Compound & Case & Functional & Remark & Result \\
\hline
gaseous RuOF3 & name: trifluorooxoruthenium & G0W0@ωB97X-D3(BJ)//ωB97X-D3(BJ) & not checked against measurements & E_B of occupied level 1 (numbered from the HOMO, degenerate levels grouped) 11.4 eV; E_B of occupied level 2 (numbered from the HOMO, degenerate levels grouped) 11.7 eV; E_B of occupied level 3 (numbered from the HOMO, degenerate levels grouped) 14.5 eV; E_B of occupied level 4 (numbered from the HOMO, degenerate levels grouped) 14.8 eV; E_B of occupied level 5 (numbered from the HOMO, degenerate levels grouped) 15.2 eV; E_B of occupied level 6 (numbered from the HOMO, degenerate levels grouped) 15.6 eV \\
gaseous TeMeCl & name: chloro(methyl)tellurium & G0W0@ωB97X-D3(BJ)//ωB97X-D3(BJ) & - & E_B of occupied level 1 (numbered from the HOMO, degenerate levels grouped) 8.2 eV \\